r2SCAN run on sodium aurate (NaAuO2) (space group C2/c) finished: net magnetic moment = 0.00 μB per atom
r2SCAN run on titanium manganese arsenide TiMn2As (space group Cmcm) finished: net magnetic moment = 0.00 μB per atom
r2SCAN run on Rb-Tl compound RbTl3 (space group P6_3/mmc) finished: net magnetic moment = 0.00 μB per atom
r2SCAN run on PaCl4 (space group I41/amd) finished: net magnetic moment = 0.00 μB per atom
r2SCAN+rVV10 run on Hg3Te2At2 (space group I213) finished: net magnetic moment = 0.00 μB per atom
optB86b-vdW run on AlCl2F (space group Cmc2_1) finished: net magnetic moment = 0.00 μB per atom
r2SCAN+rVV10 run on sodium nickel oxide Na2NiO2 (space group Immm) finished: net magnetic moment = 0.00 μB per atom
PBE run on sodium thallium molybdenum fluoride NaTl2MoF6 (space group Fm-3m) finished: net magnetic moment = 0.00 μB per atom
r2SCAN+rVV10 run on cesium hexafluoroplatinate(IV) (Cs2PtF6) (space group P-3m1) finished: net magnetic moment = 0.00 μB per atom
r2SCAN+U run on MoAgO2F4 (space group P1) finished: net magnetic moment = 0.00 μB per atom
PBE run on lanthanum tantalum nitride La3Ta2N6 (space group I4/mmm) finished: net magnetic moment = 0.00 μB per atom
r2SCAN+rVV10 run on rock-salt rubidium iodide finished: net magnetic moment = 0.00 μB per atom